Computed values

We ran HSE on the (11-20) face of Ba2AuCuAs2 (P-6m2, no. 187) (6.6 Å thin film) and found that its conduction band minimum below the vacuum level is 3.17 eV.
We ran SevenNet-l3i5 (machine-learned potential) on Zn-site Co in Hf4ZnGaN2 (P-6m2, no. 187) (1 in every 4 substituted) and found that its ΔE_sub is 0.73 eV.
We ran r²SCAN on the (100) face of HfTiSi4 (Pmma, no. 51) (9.0 Å thin film) and found that its density of electronic states g(E) within roughly 0.2 eV on either side of the Fermi level is 0.343 states/eV per atom.
When Sc3Te2S2 (C2/m, no. 12) is calculated with HSE, the theoretical bandgap is 0.00 eV.
We ran BEEF-vdW on the (001) face of Nb6Mo5Cu (Immm, no. 71) (6.7 Å thin film) and found that its density of electronic states g(E) within roughly 0.2 eV on either side of the Fermi level is 1.157 states/eV per atom.
When the (010) face of TiMo8 (C2/m, no. 12) (6.6 Å thin film) is calculated with r²SCAN, the density of electronic states g(E) within roughly 0.2 eV on either side of the Fermi level is 0.970 states/eV per atom.
We ran BEEF-vdW on a neutral Zn vacancy defect in Ag9Zn2Ga (P4/mmm, no. 123) (24 atoms per supercell, pure elements as reference) (remark: doubtful: it includes the strain energy of another functional's geometry) and found that its formation energy is 0.47 eV.
When the (110) face of Pd2AgSn (Fm-3m, no. 225) (9.0 Å thin film) is calculated with HSE12, the theoretical bandgap is 0.00 eV.